Relaxed structures from a DFT study of interstitial O near the interface of amorphous HfO2 on amorphous In3GaZn2O8

They can include metastable forms and reference structures, such as a clean host or a free molecule. Learned potentials proposed many of the starting structures, and made any amorphous part.

A periodic cell (Ga10Hf40In30O161Zn20, charge -2), relaxed in r2SCAN:
261
Lattice="11 0 0 0 11 0 0 0 26.6804" pbc="T T T"
In 1.797 9.11 0.133
O 7.851 0.975 0.189
O 4.352 5.584 0.346
O 4.334 0.234 0.73
O 3.608 8.201 0.705
Ga 0.904 4.022 0.791
In 9.639 1.838 0.956
O 10.584 5.381 0.992
O 0.367 7.781 0.978
Zn 5.154 1.939 1.092
O 6.77 9.559 1.113
Zn 6.872 7.443 1.369
O 6.97 5.33 1.513
O 8.829 7.427 1.562
In 2.18 0.884 1.733
In 9.929 9.361 1.813
O 0.662 2.468 1.894
O 0.953 10.168 1.887
Zn 7.263 0.277 1.999
In 4.822 9.565 2.013
O 1.963 5 2.058
In 3.691 6.447 2.107
In 8.902 5.29 2.293
Ga 0.705 6.444 2.289
O 9.218 0.25 2.491
O 3.622 2.248 2.462
O 6.401 2.314 2.56
Zn 5.943 4.15 2.594
O 9.178 3.182 2.765
O 5.38 7.601 2.775
O 2.105 7.354 3.166
O 3.232 10.451 3.151
Zn 3.004 3.797 3.374
O 5.924 10.769 3.51
O 4.582 5.037 3.575
O 10.526 5.973 3.65
Zn 4.398 0.981 3.814
In 1.67 9.246 3.78
Zn 7.769 2.33 3.923
In 0.007 3.367 3.949
O 10.418 9.085 3.935
O 7.915 5.634 4.224
O 0.648 1.337 4.353
In 10 0.103 4.543
In 5.813 6.601 4.654
In 9.291 7.383 4.658
O 1.846 3.877 4.903
O 7.337 8.121 4.877
O 8.088 0.694 5.002
In 6.692 9.977 5.308
O 3.578 1.428 5.472
O 9.836 3.717 5.647
O 7.088 3.083 5.652
Ga 8.121 4.645 5.816
O 3.893 6.911 5.755
O 1.909 9.143 5.86
In 1.591 1.366 6.218
In 2.646 5.269 6.234
O 6.338 5.491 6.341
O 4.789 9.729 6.35
O 10.744 0.06 6.569
O 9.909 7.982 6.554
Ga 3.447 8.451 6.638
Zn 5.523 3.588 6.824
Ga 4.291 0.449 6.86
In 7.667 1.45 6.975
Zn 0.345 9.199 6.994
O 7.483 10.371 7.221
O 5.603 1.583 7.429
O 8.806 5.355 7.441
O 3.849 4.203 7.502
O 1.04 5.585 7.474
In 10.577 4.034 7.668
O 2.749 0.376 7.84
Ga 9.145 7.101 7.927
O 0.884 2.348 7.953
O 9.115 2.338 8.105
Zn 6.486 6.024 8.146
O 3.027 8.103 8.455
In 10.375 0.595 8.582
O 6.39 4.043 8.79
O 7.552 7.592 8.752
O 0.573 9.745 8.907
Zn 1.421 6.706 9.01
In 7.064 9.713 9.113
O 10.398 7.04 9.279
Zn 5.449 1.334 9.431
Zn 2.119 2.072 9.412
In 4.381 4.445 9.545
In 2.688 9.97 9.466
O 4.959 10.414 9.601
O 7.317 1.168 9.731
O 9.11 10.039 9.743
In 8.061 3.348 9.774
O 10.066 4.265 9.808
O 5.362 6.387 9.753
O 4.015 2.454 9.914
O 2.708 5.634 10.193
Ga 10.547 8.792 10.287
O 10.475 1.237 10.534
O 2.314 0.537 10.75
In 3.774 7.361 10.662
Ga 9.81 5.927 10.792
O 1.298 7.867 10.767
In 7.008 7.069 11.045
O 6.604 9.089 11.137
O 1.666 3.025 11.195
O 8.013 5.271 11.175
In 8.592 0.572 11.278
O 9.169 7.678 11.343
O 3.501 9.169 11.552
Ga 5.128 10.142 11.585
In 10.633 3.064 11.661
O 8.518 2.704 11.787
Zn 0.792 0.391 11.893
In 3.577 1.96 11.972
O 4.056 4.087 12.114
In 2.059 4.86 12.093
O 10.851 9.686 12.079
O 5.436 0.905 12.234
O 10.881 5.262 12.183
O 5.256 6.817 12.455
In 1.374 8.323 12.812
Zn 8.104 4.249 12.928
O 8.063 10.665 13.029
In 9.142 8.79 13.129
O 10.799 1.496 13.176
Ga 4.989 5.161 13.24
O 2.281 6.476 13.447
O 2.594 0.99 13.566
O 5.19 9.855 13.645
O 6.42 4.165 13.76
O 1.209 3.885 13.94
O 10.687 7.552 13.937
Zn 5.82 8.028 13.947
O 7.678 7.635 13.986
Hf 6.362 0.414 14.228
O 9.279 4.61 14.41
Hf 0.076 5.631 14.41
Zn 3.383 10.378 14.37
Zn 9.788 0.71 14.732
Hf 1.182 2.029 14.724
O 2.273 8.77 14.693
O 4.343 5.316 14.993
O 5.218 1.944 15.057
O 8.077 0.403 15.399
Hf 3.116 6.963 15.403
O 0.488 10.928 15.375
Zn 8.307 6.72 15.529
O 10.432 2.41 15.709
Hf 5.856 3.904 15.744
O 4.892 7.972 15.651
O 1.515 5.834 15.958
O 2.468 2.425 16.239
O 5.821 10.763 16.153
O 7.519 2.794 16.342
O 10.021 5.971 16.271
O 3.103 10.768 16.299
Hf 9.272 3.897 16.444
O 7.004 5.436 16.367
Hf 1.369 9.733 16.686
Hf 4.357 1.242 16.849
O 7.652 7.933 17.014
Hf 5.811 8.92 17.188
Hf 7.809 0.918 17.335
O 4.736 3.391 17.321
O 2.509 7.846 17.301
O 10.809 8.298 17.369
O 0.102 4.102 17.637
Hf 0.634 6.428 17.733
O 9.497 10.689 17.655
Hf 1.982 3.318 17.948
O 8.61 4.635 18.241
O 5.97 1.268 18.325
O 9.206 2.059 18.318
Hf 7.086 6.032 18.347
Hf 9.047 8.808 18.333
O 5.315 7.384 18.413
O 4.502 9.885 18.517
O 7.226 10.014 18.462
O 1.301 10.678 18.457
O 3.378 1.897 18.674
O 2.178 5.171 18.745
O 0.879 2.113 19.127
Hf 10.479 0.545 19.266
O 5.974 4.834 19.336
Hf 3.591 8.139 19.399
Hf 5.277 3.004 19.462
Hf 10.017 3.67 19.49
O 10.652 5.866 19.538
O 8.345 7.192 19.493
O 1.478 7.699 19.731
O 10.064 9.473 19.952
Hf 5.909 10.665 20.017
Hf 2.524 0.636 20.069
O 6.82 2.478 20.581
O 4.537 0.985 20.729
Hf 1.507 5.78 20.672
O 3.624 6.555 20.655
O 2.743 9.687 20.707
O 9.837 1.927 20.769
O 8.712 4.48 20.813
O 5.117 9.003 20.921
O 0.673 0.17 20.986
O 0.513 3.98 21.016
O 4.281 3.647 21.119
Hf 9.251 6.348 21.223
Hf 0.715 9.086 21.247
O 7.451 10.639 21.219
O 2.316 1.892 21.692
O 0.078 6.998 21.91
Hf 0.358 2.132 22.091
Hf 7.44 3.519 22.115
O 7.945 7.593 22.084
Hf 4.388 5.445 22.209
O 6.388 5.237 22.404
O 2.23 5.625 22.545
Hf 4.15 2.094 22.648
Hf 8.125 9.512 22.631
Hf 4.049 9.071 22.675
O 10.207 9.535 22.703
O 2.051 8.528 22.81
O 4.206 0.002 23.165
O 8.795 5.418 23.151
O 6.12 2.313 23.337
O 4.671 7.211 23.354
O 8.711 2.692 23.497
O 3.942 3.998 23.571
O 0.532 0.677 23.69
O 0.348 3.262 23.792
Hf 1.34 6.856 23.846
O 6.539 8.985 23.782
Hf 7.253 6.727 23.952
O 8.435 10.907 24.307
O 3.194 1.845 24.551
O 8.739 8.176 24.597
Hf 9.612 4.236 24.683
Hf 10.392 10.245 24.671
Hf 7.341 1.751 24.939
O 10.877 5.961 24.902
O 3.748 9.123 24.936
O 5.692 5.55 24.95
O 2.742 6.227 25.109
Hf 1.083 1.924 25.23
O 0.54 8.549 25.153
Hf 4.011 0.104 25.287
O 6.017 0.161 25.321
Hf 3.951 4.144 25.549
O 8.395 5.885 25.636
Hf 4.464 7.223 25.572
O 8.123 3.375 25.841
Hf 7.328 9.618 25.756
O 6.398 7.779 26.046
O 10.66 0.697 26.096
O 2.114 0.177 26.238
O 5.445 2.935 26.159
O 10.677 3.207 26.228
Hf 9.847 7.247 26.172
O 2.258 3.396 26.355
Zn 6.804 4.723 26.366
O 9.352 9.408 26.496

A periodic cell (Ga10Hf40In30O161Zn20, charge -1, net moment 1 μB), relaxed in r2SCAN:
261
Lattice="11 0 0 0 11 0 0 0 26.6804" pbc="T T T"
In 1.891 9.159 0.135
O 7.862 0.976 0.187
O 4.672 4.924 0.569
O 3.682 8.112 0.598
O 4.369 0.134 0.742
Ga 0.83 4.034 0.769
O 10.548 5.441 0.942
In 9.679 1.767 1.022
O 0.419 7.765 0.992
Zn 5.131 1.883 1.116
O 6.845 9.598 1.191
O 7.136 5.492 1.559
Zn 7.021 7.539 1.73
In 2.155 0.903 1.791
O 0.663 2.475 1.848
O 2.011 5.013 1.933
In 10.015 9.355 1.884
O 1.021 10.15 1.853
Zn 7.256 0.378 2.036
In 3.776 6.384 1.953
In 4.807 9.538 2.042
Zn 5.839 4.22 2.246
Ga 0.788 6.435 2.311
O 8.863 7.591 2.346
O 6.471 2.395 2.422
In 8.981 5.253 2.413
O 9.229 0.234 2.494
O 3.632 2.234 2.466
O 9.219 3.155 2.814
O 5.338 7.622 2.806
O 2.22 7.361 3.086
O 3.236 10.444 3.186
Zn 3.056 3.834 3.357
O 4.628 5.053 3.51
O 5.93 10.813 3.479
O 10.675 5.828 3.674
In 1.727 9.195 3.84
Zn 4.369 0.966 3.854
Zn 7.707 2.415 3.928
In 0.025 3.476 4.04
O 10.554 9.175 4.015
O 7.984 5.641 4.302
O 0.663 1.419 4.351
In 9.239 7.454 4.537
In 10.015 0.18 4.556
In 5.771 6.563 4.687
O 1.912 3.931 4.881
O 7.245 8.107 4.931
O 8.072 0.72 4.968
In 6.692 9.992 5.316
O 3.579 1.446 5.496
O 7.085 3.094 5.666
O 9.834 3.716 5.721
O 3.889 6.911 5.79
Ga 8.121 4.658 5.878
O 1.933 9.125 5.912
In 1.591 1.373 6.236
In 2.646 5.279 6.282
O 6.315 5.467 6.369
O 4.791 9.753 6.351
O 9.881 7.959 6.482
O 10.757 0.081 6.565
Ga 3.477 8.454 6.684
Ga 4.291 0.462 6.889
Zn 5.51 3.586 6.854
In 7.677 1.466 6.965
Zn 0.304 9.187 6.957
O 7.508 10.392 7.215
O 5.613 1.589 7.439
O 3.83 4.188 7.538
O 8.768 5.35 7.516
O 1.03 5.6 7.499
In 10.574 4.048 7.716
O 2.743 0.394 7.852
Ga 9.128 7.122 7.892
O 0.882 2.361 7.964
O 9.109 2.338 8.129
Zn 6.503 6.022 8.165
O 3.058 8.114 8.496
In 10.374 0.599 8.585
O 7.545 7.624 8.739
O 6.376 4.035 8.811
O 0.56 9.744 8.88
Zn 1.403 6.721 9.033
In 7.061 9.742 9.109
O 10.373 7.06 9.261
Zn 5.448 1.351 9.443
Zn 2.12 2.089 9.417
In 2.662 9.986 9.47
In 4.379 4.455 9.573
O 4.94 10.428 9.598
O 7.308 1.157 9.741
O 9.109 10.054 9.745
In 8.055 3.357 9.781
O 10.071 4.274 9.83
O 5.374 6.387 9.763
O 4.01 2.46 9.926
O 2.709 5.663 10.203
Ga 10.533 8.803 10.275
O 10.477 1.252 10.534
In 3.792 7.391 10.635
O 2.306 0.55 10.757
Ga 9.805 5.948 10.785
O 1.27 7.887 10.759
In 7.014 7.094 11.038
O 6.59 9.109 11.132
O 1.667 3.043 11.204
O 8.013 5.29 11.168
In 8.596 0.583 11.277
O 9.164 7.696 11.345
O 3.484 9.178 11.566
Ga 5.112 10.158 11.573
In 10.632 3.083 11.656
O 8.515 2.715 11.79
Zn 0.78 0.405 11.889
In 3.569 1.977 11.976
O 4.054 4.107 12.107
In 2.056 4.886 12.089
O 10.844 9.705 12.082
O 5.426 0.916 12.236
O 10.878 5.29 12.185
O 5.26 6.843 12.454
In 1.376 8.346 12.8
Zn 8.105 4.271 12.912
O 8.051 10.678 13.023
In 9.142 8.809 13.127
O 10.796 1.517 13.175
Ga 4.994 5.185 13.221
O 2.274 6.5 13.453
O 2.593 1.009 13.574
O 6.421 4.186 13.748
O 5.182 9.871 13.653
O 1.207 3.914 13.94
O 10.69 7.579 13.942
Zn 5.818 8.047 13.944
O 7.676 7.66 13.988
Hf 6.356 0.429 14.204
O 9.268 4.642 14.404
Hf 0.07 5.659 14.4
Zn 3.378 10.392 14.363
Zn 9.782 0.734 14.722
Hf 1.177 2.057 14.705
O 2.26 8.79 14.705
O 5.209 1.963 15.047
O 4.342 5.333 14.979
O 8.069 0.424 15.38
Hf 3.116 6.971 15.39
O 0.483 10.954 15.373
Zn 8.299 6.732 15.516
O 10.426 2.432 15.702
Hf 5.851 3.921 15.719
O 4.883 7.995 15.652
O 1.513 5.85 15.959
O 2.474 2.449 16.222
O 5.831 10.793 16.165
O 7.509 2.809 16.328
O 10.011 5.994 16.273
O 3.107 10.781 16.302
Hf 9.258 3.915 16.419
O 6.993 5.453 16.361
Hf 1.363 9.747 16.651
Hf 4.346 1.272 16.827
O 7.621 7.957 17.001
Hf 5.79 8.947 17.186
Hf 7.778 0.927 17.308
O 4.752 3.425 17.322
O 2.521 7.853 17.311
O 10.808 8.317 17.347
O 0.075 4.109 17.625
O 9.472 10.696 17.617
Hf 0.627 6.449 17.717
Hf 1.947 3.333 17.92
O 8.585 4.631 18.229
O 5.942 1.289 18.316
O 9.179 2.053 18.312
Hf 7.067 6.036 18.338
Hf 9.029 8.818 18.287
O 5.296 7.395 18.41
O 1.288 10.678 18.445
O 4.48 9.897 18.539
O 7.212 10.034 18.489
O 3.355 1.938 18.658
O 2.159 5.171 18.735
O 0.851 2.114 19.107
Hf 10.451 0.544 19.234
Hf 3.558 8.136 19.343
Hf 5.251 3.027 19.43
O 5.967 4.862 19.387
Hf 9.992 3.658 19.464
O 10.646 5.854 19.517
O 8.351 7.192 19.457
O 1.448 7.697 19.697
O 10.025 9.488 19.916
Hf 2.488 0.657 20.022
Hf 5.896 10.698 20.026
O 6.788 2.454 20.556
O 3.589 6.56 20.614
O 4.496 1.013 20.706
Hf 1.504 5.767 20.662
O 2.701 9.693 20.72
O 9.797 1.924 20.759
O 8.683 4.472 20.787
O 0.644 0.176 20.961
O 0.481 3.978 21.011
O 5.082 9.052 20.953
O 4.247 3.693 21.101
Hf 9.303 6.33 21.143
Hf 0.652 9.073 21.198
O 7.376 10.627 21.322
O 2.282 1.915 21.644
O 0.109 6.988 21.867
Hf 0.325 2.111 22.065
Hf 7.445 3.466 22.083
Hf 4.447 5.492 22.15
O 8.013 7.587 22.056
O 6.446 5.243 22.447
O 2.272 5.547 22.546
Hf 4.108 2.166 22.598
Hf 3.86 9.224 22.569
O 10.136 9.562 22.638
Hf 8.1 9.485 22.682
O 1.919 8.588 22.815
O 8.955 5.371 23.103
O 4.195 0.108 23.165
O 4.327 7.32 23.245
O 6.103 2.258 23.266
O 8.682 2.63 23.506
O 4.137 4.096 23.607
O 0.499 0.626 23.679
O 0.285 3.212 23.788
Hf 7.537 6.664 23.898
Hf 1.589 6.827 23.866
O 6.581 8.653 24.025
O 8.429 10.818 24.343
O 3.06 1.962 24.441
O 8.945 8.168 24.559
Hf 10.401 10.166 24.643
Hf 9.595 4.166 24.66
O 0.08 5.911 24.832
Hf 7.23 1.737 24.929
O 3.72 9.302 24.901
O 5.896 5.934 24.957
Hf 1.011 1.872 25.225
O 0.644 8.53 25.175
O 6.066 0.006 25.284
Hf 4.068 0.331 25.298
O 2.986 6.232 25.271
Hf 4.6 7.51 25.345
Hf 3.877 4.019 25.569
O 8.578 5.906 25.626
O 7.841 3.492 25.693
Hf 7.412 9.576 25.837
O 5.187 2.444 25.928
O 10.644 0.589 26.101
Hf 10.12 7.186 26.084
O 2.167 0.288 26.249
O 10.537 3.156 26.241
O 2.117 3.442 26.255
Zn 6.86 5.003 26.41
O 6.389 7.846 26.486
O 9.375 9.242 26.591

A periodic cell (Ga10Hf40In30O161Zn20), relaxed in r2SCAN:
261
Lattice="11 0 0 0 11 0 0 0 26.6804" pbc="T T T"
In 1.893 9.151 0.133
O 7.862 1.05 0.225
O 4.695 4.937 0.61
O 3.701 8.131 0.601
O 4.359 0.165 0.746
Ga 0.865 4.051 0.75
O 10.559 5.451 0.942
In 9.705 1.798 1.031
O 0.411 7.778 0.993
Zn 5.13 1.918 1.099
O 6.889 9.649 1.234
O 7.152 5.514 1.566
Zn 7.026 7.571 1.688
In 2.175 0.91 1.777
O 0.687 2.502 1.856
O 2.028 5.037 1.922
In 10.014 9.379 1.881
O 1.033 10.158 1.861
Zn 7.261 0.405 2.033
In 3.792 6.414 1.959
In 4.83 9.561 2.032
Zn 5.849 4.242 2.254
Ga 0.797 6.449 2.307
O 6.459 2.407 2.45
In 8.996 5.272 2.415
O 8.853 7.61 2.351
O 9.245 0.264 2.501
O 3.641 2.253 2.462
O 9.224 3.174 2.826
O 5.363 7.646 2.807
O 2.226 7.375 3.089
O 3.255 10.46 3.187
Zn 3.066 3.858 3.337
O 4.642 5.072 3.526
O 5.935 10.842 3.492
O 10.678 5.852 3.673
In 1.734 9.213 3.833
Zn 4.372 0.992 3.851
Zn 7.714 2.419 3.935
In 0.048 3.479 4.026
O 10.555 9.19 4.012
O 7.987 5.653 4.314
O 0.674 1.429 4.357
In 9.249 7.474 4.537
In 10.023 0.194 4.556
In 5.787 6.578 4.681
O 1.926 3.959 4.866
O 8.08 0.739 4.982
O 7.255 8.11 4.976
In 6.692 10.003 5.313
O 3.59 1.472 5.5
O 7.112 3.107 5.694
O 9.862 3.729 5.721
O 3.914 6.929 5.793
Ga 8.165 4.665 5.875
O 1.944 9.143 5.907
In 1.6 1.371 6.237
In 2.67 5.296 6.26
O 6.312 5.453 6.377
O 4.798 9.774 6.355
O 9.904 7.964 6.481
O 10.76 0.091 6.571
Ga 3.486 8.472 6.681
Zn 5.545 3.6 6.847
Ga 4.302 0.483 6.888
In 7.7 1.462 6.99
Zn 0.318 9.2 6.955
O 7.496 10.399 7.219
O 5.621 1.626 7.435
O 3.873 4.207 7.522
O 8.778 5.36 7.514
O 1.068 5.595 7.506
In 10.597 4.056 7.722
O 2.756 0.404 7.854
Ga 9.142 7.135 7.888
O 0.899 2.368 7.964
O 9.135 2.349 8.134
Zn 6.521 6.031 8.173
O 3.064 8.118 8.493
In 10.401 0.609 8.594
O 7.557 7.627 8.733
O 6.389 4.045 8.807
O 0.574 9.75 8.883
Zn 1.416 6.732 9.034
In 7.069 9.738 9.112
O 10.388 7.067 9.255
Zn 2.129 2.093 9.419
Zn 5.462 1.36 9.45
In 2.677 9.99 9.466
In 4.396 4.461 9.581
O 4.957 10.441 9.592
O 7.324 1.174 9.726
O 9.118 10.066 9.743
In 8.07 3.373 9.778
O 10.085 4.286 9.829
O 5.391 6.39 9.766
O 4.019 2.467 9.921
O 2.72 5.667 10.199
Ga 10.543 8.815 10.275
O 10.497 1.255 10.55
In 3.805 7.393 10.636
O 2.312 0.556 10.75
Ga 9.817 5.96 10.784
O 1.27 7.88 10.761
In 7.021 7.097 11.062
O 6.594 9.111 11.132
O 1.672 3.043 11.208
O 8.025 5.297 11.168
In 8.603 0.594 11.275
O 9.175 7.708 11.337
O 3.487 9.185 11.547
Ga 5.116 10.162 11.571
In 10.637 3.096 11.665
O 8.523 2.723 11.783
Zn 0.806 0.42 11.91
In 3.577 1.984 11.975
O 4.058 4.112 12.101
In 2.059 4.888 12.087
O 10.863 9.714 12.083
O 5.429 0.922 12.228
O 10.884 5.295 12.183
O 5.253 6.845 12.453
In 1.371 8.336 12.804
Zn 8.098 4.272 12.911
O 8.061 10.685 13.021
In 9.146 8.815 13.126
O 10.774 1.51 13.177
Ga 4.993 5.187 13.225
O 2.561 0.989 13.544
O 2.27 6.493 13.454
O 5.176 9.875 13.643
O 6.415 4.177 13.743
O 1.191 3.896 13.932
O 10.681 7.574 13.942
Zn 5.815 8.052 13.944
O 7.672 7.65 13.962
Hf 6.349 0.429 14.208
O 9.266 4.631 14.398
Hf 0.066 5.651 14.402
Zn 3.37 10.385 14.36
Zn 9.762 0.714 14.718
Hf 1.171 2.041 14.711
O 2.254 8.784 14.701
O 5.19 1.956 15.037
O 4.338 5.328 14.98
O 8.056 0.399 15.386
Hf 3.108 6.965 15.393
O 0.472 10.955 15.369
Zn 8.289 6.736 15.506
O 4.875 7.993 15.643
O 10.395 2.422 15.68
Hf 5.838 3.91 15.716
O 1.502 5.843 15.957
O 2.456 2.446 16.219
O 5.814 10.786 16.16
O 7.493 2.791 16.321
O 9.995 5.988 16.271
O 3.091 10.781 16.292
Hf 9.231 3.918 16.42
O 7.004 5.431 16.35
Hf 1.351 9.739 16.652
Hf 4.337 1.262 16.828
O 7.607 7.947 16.993
Hf 5.776 8.94 17.184
Hf 7.766 0.915 17.312
O 4.74 3.41 17.317
O 2.509 7.849 17.302
O 10.797 8.312 17.341
O 0.059 4.083 17.607
O 9.46 10.686 17.619
Hf 0.619 6.446 17.718
Hf 1.935 3.323 17.926
O 8.571 4.623 18.232
O 5.931 1.273 18.316
O 9.168 2.045 18.306
Hf 7.049 6.033 18.329
Hf 9.018 8.809 18.285
O 5.282 7.377 18.398
O 1.274 10.67 18.441
O 4.465 9.882 18.534
O 7.199 10.021 18.486
O 3.342 1.922 18.653
O 2.137 5.163 18.731
O 0.838 2.103 19.109
Hf 10.438 0.532 19.238
Hf 3.546 8.119 19.346
Hf 5.238 3.007 19.429
O 5.963 4.841 19.372
Hf 9.985 3.647 19.464
O 10.625 5.838 19.502
O 8.326 7.185 19.457
O 1.435 7.686 19.686
O 10.011 9.476 19.913
Hf 2.476 0.638 20.019
Hf 5.883 10.672 20.027
O 6.777 2.441 20.559
O 3.569 6.537 20.612
O 4.487 0.993 20.699
Hf 1.479 5.762 20.667
O 2.686 9.675 20.718
O 9.784 1.914 20.759
O 8.675 4.458 20.787
O 5.062 9.019 20.937
O 0.63 0.161 20.96
O 0.473 3.965 21.006
O 4.232 3.673 21.094
Hf 9.272 6.324 21.14
Hf 0.631 9.055 21.201
O 7.353 10.595 21.333
O 2.275 1.893 21.64
O 0.074 6.99 21.835
Hf 0.319 2.097 22.059
Hf 7.441 3.453 22.086
Hf 4.424 5.466 22.149
O 7.98 7.567 22.077
O 6.428 5.224 22.431
Hf 4.101 2.138 22.595
O 2.243 5.546 22.552
Hf 3.848 9.2 22.562
O 10.106 9.551 22.648
Hf 8.075 9.463 22.704
O 1.904 8.571 22.812
O 8.933 5.354 23.106
O 4.227 0.073 23.157
O 4.296 7.294 23.247
O 6.098 2.249 23.268
O 8.671 2.625 23.522
O 4.095 4.063 23.593
O 0.483 0.622 23.68
O 0.285 3.204 23.78
Hf 7.502 6.624 23.909
Hf 1.626 6.826 23.898
O 6.512 8.608 24.046
O 3.05 1.9 24.42
O 8.401 10.801 24.361
O 8.892 8.158 24.577
Hf 10.383 10.177 24.65
Hf 9.603 4.157 24.658
O 0.085 5.918 24.829
Hf 7.21 1.736 24.942
O 5.842 5.826 24.937
O 3.692 9.283 24.901
Hf 1.029 1.874 25.215
O 0.627 8.533 25.174
Hf 4.058 0.297 25.289
O 3.012 6.227 25.301
Hf 4.653 7.518 25.343
O 6.063 10.995 25.328
Hf 3.918 4.081 25.57
O 8.574 5.891 25.625
O 7.863 3.482 25.719
O 5.21 2.481 25.916
Hf 7.394 9.533 25.857
O 10.64 0.605 26.107
Hf 10.115 7.185 26.078
O 10.571 3.172 26.24
O 2.16 3.448 26.239
O 2.16 0.275 26.252
Zn 6.869 5.007 26.421
O 6.393 7.814 26.474
O 9.369 9.245 26.592
